Simulation summary

Calculations on ZnInPS (R3m) with r2SCAN+D3(BJ) yield a heat of formation of -0.6 eV atom⁻¹.
With GGA-PBEsol, we obtain for rhombohedral AlCu$_{3}$Ag$_{4}$ (R3m) a heat of formation of 0.0 eV atom⁻¹.
With PET-MAD-S 1.6 (machine-learned potential), we obtain for trigonal AlMo$_{2}$ (P$\bar{3}$m1) a heat of formation of -0.3 eV atom⁻¹.
Calculations on monoclinic Al$_{2}$S$_{3}$ (aluminum sulfide) (C2/m) with rev-vdW-DF2 (remark: doubtful: it includes the strain energy of another functional's geometry) yield a heat of formation of -1.2 eV atom⁻¹. As measured, Al2S3 (P61) has a formation enthalpy of -172.9 kcal/mol (298 K, combustion microbomb calorimetry).
Calculations on tetragonal Bi$_{2}$Mg$_{2}$Ba (I4/mmm) with r²SCAN yield a heat of formation of -0.8 eV atom⁻¹.
Calculations on hexagonal In$_{3}$RuY$_{2}$ (P6$_{3}$/mmc) with r²SCAN yield a heat of formation of -0.5 eV atom⁻¹.
Calculations on tetragonal Al$_{3}$PtRu$_{2}$ (P4/mmm) with SCAN+rVV10 (remark: doubtful: it includes the strain energy of another functional's geometry) yield a heat of formation of -1.0 eV atom⁻¹.
With r²SCAN, we obtain for orthorhombic Y$_{2}$Se$_{3}$ (yttrium(III) selenide) (Fddd) a heat of formation of -2.2 eV atom⁻¹.
Calculations on triclinic In$_{2}$Sb$_{2}$Se$_{3}$Te$_{3}$ (P1) with HSE06+D3(BJ) (remark: doubtful: it includes the strain energy of another functional's geometry) yield a heat of formation of -0.3 eV atom⁻¹.
Calculations on CdHg6SeTeS5 (Cm) with r²SCAN yield a heat of formation of -0.3 eV atom⁻¹.
With MACE-MPA-0 (machine-learned potential), we obtain for orthorhombic CuNi$_{2}$Ti (Pmmn) a heat of formation of -0.3 eV atom⁻¹.
Calculations on orthorhombic Au$_{2}$NiCo$_{3}$Mn$_{2}$N (Fmm2) with DFT-LDA (remark: doubtful: it includes the strain energy of another functional's geometry) yield a heat of formation of 0.0 eV atom⁻¹.
With r²SCAN, we obtain for TiAl2 (P63/mmc) a heat of formation of -0.4 eV atom⁻¹.
With r²SCAN, we obtain for trigonal Hf$_{3}$C$_{2}$N (P$\bar{3}$m1) a heat of formation of -1.5 eV atom⁻¹.
Calculations on monoclinic SnAu$_{2}$SrSe$_{2}$S$_{2}$ (C2) with PET-MAD-S 1.6 (machine-learned potential) (remark: doubtful: it relaxed to a cell whose proportions differ from the given one's by over 8%) yield a heat of formation of -0.8 eV atom⁻¹.
Calculations on trigonal PtSrTeO$_{6}$ (P312) with GGA-PBEsol yield a heat of formation of -1.5 eV atom⁻¹.